{"compound": "cubic BaSnO3", "method": "r2SCAN", "formation energy [eV/atom]": -2.46}
{"compound": "Pb3SnTe4", "space_group": "Pmn21", "system": "(010) facet, outermost layer 2 Te, subsurface 2 Pb", "method": "r2SCAN+rVV10", "vertical relaxation of surface tellurium (negative towards the centre of the slab) [Å]": 0.12}
{"compound": "ordered Mg0.5Zn0.5Se", "space_group": "P3m1", "system": "Mg interstitial (Mg_i)", "method": "r2SCAN+rVV10 with HSE06 band edges", "remark": "further charges may be stable", "ε(2+/+) − Ev [eV]": 2.63, "Ec − ε(2+/+) [eV]": 0.14, "ε(+/0) − Ev [eV]": 2.74, "Ec − ε(+/0) [eV]": 0.03}
{"compound": "Rh2AuSn4", "space_group": "R-3m", "system": "(10-11) surface, ending in Sn over Sn and Rh", "method": "r2SCAN", "work function Φ [eV]": 4.43}
{"compound": "calcite-type FeBO3", "method": "r2SCAN+U", "energy above the convex hull [meV atom⁻¹]": 0.0, "crystallographic density Dx [g/cc]": 4.23, "experimental value": "density 4.28 g/cm³ (trigonal, 298 K, X-ray density)"}
{"compound": "Ba4Nb0.25Ta1.75O9", "space_group": "P63/m", "system": "randomly mixed alloy", "method": "HSE06", "theoretical Eg^SOC [eV]": 5.49, "theoretical bowing parameter b of the energy gap [eV]": 0.55}
{"compound": "K2Na3SiP3", "space_group": "Pnma", "system": "(001) facet, outermost layer Na, subsurface P, from the bulk band edges", "method": "HSE06", "ionization energy [eV]": 3.55}
{"compound": "ordered Ga0.25Al1.75O3", "space_group": "R-3", "system": "O vacancy defect (Vac_O), 18f (0.0, 0.16, 0.25), growth conditions giving the lowest defect formation energy", "method": "r2SCAN with HSE06 band edges", "remark": "further charges may be stable", "defect formation energy ΔHD,q (q = +2, EF = EV) [eV]": -3.73, "defect formation energy ΔHD,q (q = +1, EF = EV) [eV]": -0.29, "defect formation energy ΔHD,q (q = 0, EF = EV) [eV]": 3.71, "defect formation energy ΔHD,q (q = -1, EF = EV) [eV]": 10.90, "defect formation energy ΔHD,q (q = -2, EF = EV) [eV]": 18.18}
{"compound": "Sc2O3", "system": "diffusion of interstitial C, bixbyite, q=+4", "method": "CCSD(T) embedded in RPA+", "remark": "this method missed its lab check", "E_mig for diffusion in three dimensions [eV]": 1.98}
{"compound": "Sr2Si2Se5", "space_group": "P21/c", "system": "F incorporated on the Se sublattice (F_Se), 4e site, x = 0.33, y = 0.51, z = 0.29, in the growth limit that most favours the defect", "method": "r2SCAN+rVV10 with HSE06 band edges", "defect formation energy ΔHD,q (q = +1, EF = EV) [eV]": -0.33, "defect formation energy ΔHD,q (q = -1, EF = EV) [eV]": 3.68}
{"compound": "Ag2Mg2SeO6", "space_group": "C2/m", "system": "(010) surface, ending in AgMg over 2 O, from the bulk band edges", "method": "HSE06", "ionization energy [eV]": 4.93}
{"compound": "AlN", "system": "Ga–vacancy complex (Ga_Al–Vac_Al)", "method": "HSE06", "remark": "Ga_Al–v_Al can rearrange into a lower defect; another spin is within 0.1 eV", "total spin moment for q = +1 [μ_B]": 0}
{"compound": "tetradymite-type Bi2TeSe2", "system": "Te antisite on the Bi site (Te_Bi)", "method": "HSE06", "ε(+/-) − Ev [eV]": 0.78, "Ec − ε(+/-) [eV]": 0.41}
{"compound": "GaN", "system": "Si incorporated on the N sublattice (Si_N), growth conditions most conducive to defect formation", "method": "r2SCAN with HSE06 band edges", "defect formation energy ΔHD,q (q = +3, EF = EV) [eV]": 3.60, "defect formation energy ΔHD,q (q = +2, EF = EV) [eV]": 4.17, "defect formation energy ΔHD,q (q = +1, EF = EV) [eV]": 4.89, "defect formation energy ΔHD,q (q = 0, EF = EV) [eV]": 6.15, "defect formation energy ΔHD,q (q = -1, EF = EV) [eV]": 7.97}
{"compound": "SrSn2Se3", "space_group": "Immm", "system": "(103) facet, outermost layer SrSn2Se3, subsurface SrSn2Se3, from the bulk band edges", "method": "HSE06", "CBM depth below vacuum [eV]": 2.95}
{"compound": "MgS0.622Se0.378", "space_group": "F-43m", "system": "randomly mixed alloy", "method": "r2SCAN+rVV10", "formation energy [eV/atom]": -1.56}